DFT results

monoclinic ZrO2 (P21/c), (010) surface, 7.9 Å film by GGA-PBE → CBM depth below vacuum 1.67 eV [experiment: ZrO2 (phase not stated): electron affinity = 2.5 eV]
Si4H, sheet, with F for the outermost H by HSE06@PBE → CBM depth below vacuum 5.45 eV
wurtzite MgSe(11-20) (P6_3mc), 4.2 Å film by r²SCAN → CBM depth below vacuum 2.94 eV
orpiment (As2S3), sheet, 2 layers by rev-vdW-DF2 → CBM depth below vacuum 4.19 eV
θ-Al2O3(100), 17.4 Å film by PBE+D3 → CBM depth below vacuum 2.44 eV [experiment: Al2O3 (phase not stated): electron affinity = 1.92 eV]
RbPb2AsBr2(11-20) (P-6m2), 4.3 Å film by optB88-vdW → CBM depth below vacuum 2.90 eV
BeZnO2(110) (I-42d), 7.6 Å film by GGA-PBE → CBM depth below vacuum 3.64 eV
CuPt-ordered GaAlAs2(11-20), 12.1 Å film by GGA-PBEsol → CBM depth below vacuum 4.29 eV
Si3N4, (0001) film, about 7 Å thick, with P for the outermost N by PBE+D3(BJ) → CBM depth below vacuum 4.30 eV
Bi3SbSeTe5(010) (Cm), 8.6 Å film by optB88-vdW → CBM depth below vacuum 4.26 eV
AgO4I(110) (I-42m), 7.4 Å film by GGA-PBE → CBM depth below vacuum 6.29 eV
In2AlP2As (P3m1), (11-20) surface, 6.1 Å film by GGA-PBEsol → CBM depth below vacuum 4.80 eV
1T-SnSSe, sheet, 3 layers by PBE+D3 (remark: doubtful) → CBM depth below vacuum 5.70 eV
β-Ge3N4(0001), 6.2 Å film by GGA-PBE → CBM depth below vacuum 5.04 eV
CsTlClI(110) (P4mm), 6.8 Å film by HSE06@PBE → CBM depth below vacuum 1.32 eV
YLuCl6 (C2), sheet, 4 layers by r2SCAN+D3(BJ)-ATM → CBM depth below vacuum 3.23 eV